Calculated properties

Compound	Symmetry	Case	Functional	Remark	Result
copper germanium sulphide (Cu₂GeS₃)	Cm	Imm2-type ordering	MS0	-	density of states within about 0.4 eV of the Fermi level 0.105 states/eV per atom
HfZrMo₂Si₂	Pmn2₁	-	vdW-DF-cx	-	density of states within about 0.4 eV of the Fermi level 0.471 states/eV per atom
AlBNSb	P3m1	at 6 GPa	r2SCAN meta-GGA	-	density of states within about 0.4 eV of the Fermi level 0.141 states/eV per atom
Ti₄Ru₂NiAl₉	P4mm	ε_[001] = +1%, uniaxial	r2SCAN meta-GGA	-	density of states within about 0.4 eV of the Fermi level 0.641 states/eV per atom; energy relative to the unstrained cell 0.382 meV/atom; uniaxial stress, positive in tension 1.117 GPa
Sc3As2Se	C2/m	C2/m order	r2SCAN meta-GGA	-	density of states within about 0.4 eV of the Fermi level 0.338 states/eV per atom; energy relative to the Immm order -0.278 meV/atom
Fe₇Co₃PdNi₃	P4mm	-	r2SCAN meta-GGA	doubtful: it relaxed to a cell whose proportions differ from the given one's by over 8%	density of states within about 0.4 eV of the Fermi level 0.691 states/eV per atom; spin polarisation near the Fermi level -62.38 %; largest spin moment on one atom 3.212 μB
Mg3CdGeO6	R3m	-	GGA-PBEsol	-	density of states within about 0.4 eV of the Fermi level 0.288 states/eV per atom
TaRh	Pmma	-	N12	-	density of states within about 0.4 eV of the Fermi level 0.837 states/eV per atom
Cr₃NiP₄	Pm	-	r2SCAN meta-GGA	-	density of states within about 0.4 eV of the Fermi level 0.423 states/eV per atom; spin polarisation near the Fermi level -10.90 %; largest spin moment on one atom 1.513 μB
Mn2RuGa	P4/mmm	at 8 GPa	TM	-	density of states within about 0.4 eV of the Fermi level 0.631 states/eV per atom; largest spin moment on one atom 3.058 μB
V9O17	P-1	+0.75% biaxial strain in the (001) plane	r2SCAN-L	doubtful: the cells may differ in a second way, such as a distortion that only some of them made, so their differences needn't come from the stated change	density of states within about 0.4 eV of the Fermi level 0.468 states/eV per atom; largest spin moment on one atom 1.411 μB
Sc₈BiSbTe₆	Fmm2	ε_[010] = +1%, uniaxial	GGA-PBEsol	-	density of states within about 0.4 eV of the Fermi level 0.675 states/eV per atom; energy relative to the unstrained cell 0.529 meV/atom; uniaxial stress, positive in tension 0.546 GPa
CoPt₃Ni₁₂	P4/mmm	-	GGA-PBEsol	-	density of states within about 0.4 eV of the Fermi level 1.472 states/eV per atom; spin polarisation near the Fermi level -54.42 %; largest spin moment on one atom 1.799 μB
Nb₂WMoCo₈	P3m1	-	GGA-PBEsol	-	density of states within about 0.4 eV of the Fermi level 1.514 states/eV per atom; shear modulus (Hill average) 123.7 GPa; Young's modulus (Hill average) 323.7 GPa; elastic constant C11 487.1 GPa; elastic constant C12 191.2 GPa; elastic constant C13 174.0 GPa
PuAl3	R-3m	+3.6% uniaxial strain along [11-20]	BEEF-vdW	not the ground state	density of states within about 0.4 eV of the Fermi level 1.507 states/eV per atom; spin polarisation near the Fermi level 70.06 %; largest spin moment on one atom 5.145 μB
ScTi₂B₆	P6/mmm	lattice fixed to that of ScV₂B₆	HSE06 hybrid DFT	-	density of states within about 0.4 eV of the Fermi level 0.148 states/eV per atom; shear modulus (Hill average) 311.3 GPa; Young's modulus (Hill average) 704.1 GPa; elastic constant C11 776.0 GPa; elastic constant C12 81.25 GPa; elastic constant C13 146.0 GPa
Pt₃Ir₂CuAl₆	Cmmm	lattice fixed to that of Pt₃Ni₂CuAl₆	LAK	-	density of states within about 0.4 eV of the Fermi level 0.265 states/eV per atom
CuCo₂Al₃	I4/mmm	+4.5% shear, axes [100] and [001]	rev-vdW-DF2	-	density of states within about 0.4 eV of the Fermi level 0.504 states/eV per atom
AgAu₇CuSn₂	Cm	ε_[100] = -2.25%, uniaxial	GGA-PBEsol	-	density of states within about 0.4 eV of the Fermi level 0.314 states/eV per atom; energy relative to the unstrained cell 1.149 meV/atom; uniaxial stress, positive in tension -0.915 GPa
Ni3In2Bi	P-6m2	-	DFT-LDA	-	density of states within about 0.4 eV of the Fermi level 0.517 states/eV per atom
Zr₂V₄Mo₂Si₃Ge	C2	lattice fixed to that of Zr₂Ta₄Mo₂Si₃Ge	GGA-PBEsol	-	density of states within about 0.4 eV of the Fermi level 1.015 states/eV per atom
Ga5AlN3Sb3	Cm	-	DFT-LDA	-	density of states within about 0.4 eV of the Fermi level 0.213 states/eV per atom
Ta2MoPd9	P4/mmm	-	GGA-PBEsol	-	density of states within about 0.4 eV of the Fermi level 0.883 states/eV per atom; spin polarisation near the Fermi level 28.97 %; largest spin moment on one atom 2.194 μB
TiPbC₂	P3m1	lattice fixed to that of GePbC₂	DFT-LDA	-	density of states within about 0.4 eV of the Fermi level 0.263 states/eV per atom
NbOF₂	P4/mmm	-	v2-sregTM	-	density of states within about 0.4 eV of the Fermi level 0.497 states/eV per atom
YMnC₂	Cmcm	spin-parallel state	HSE06 hybrid DFT	-	density of states within about 0.4 eV of the Fermi level 0.143 states/eV per atom; spin polarisation near the Fermi level -32.97 %; largest spin moment on one atom 2.149 μB
Cu₂Sn₂Te₃	P2₁/c	-	r2SCAN meta-GGA	-	density of states within about 0.4 eV of the Fermi level 0.234 states/eV per atom
Ti₄InAs₃	P6₃/mmc	-	rSCAN	-	density of states within about 0.4 eV of the Fermi level 0.641 states/eV per atom
MoMnAs	P4/nmm	ε_[100] = +3%, uniaxial	r2SCAN meta-GGA	-	density of states within about 0.4 eV of the Fermi level 0.557 states/eV per atom; largest spin moment on one atom 3.577 μB
BaSr2FeO5	Immm	spins alternating (110) planes	GGA-PBEsol	-	density of states within about 0.4 eV of the Fermi level 0.474 states/eV per atom; spin polarisation near the Fermi level -3.06 %; largest spin moment on one atom 2.401 μB; energy relative to the ferromagnetic start 180.2 meV per Fe atom
HfZr₂VN₄	Cm	ε_[100] = +0.75%, uniaxial	HSE06 hybrid DFT	-	density of states within about 0.4 eV of the Fermi level 0.187 states/eV per atom; largest spin moment on one atom 1.899 μB
Ge₃Bi₂Se₆	R3m	pressurized to 0.5 GPa	r2SCAN+rVV10	-	density of states within about 0.4 eV of the Fermi level 0.173 states/eV per atom